Crystal, Symmetry, Functional, Mean distance from the Ag site to its 2 nearest neighbours [Å]
In3Ag5O4, C2/m, PBEsol, 2.088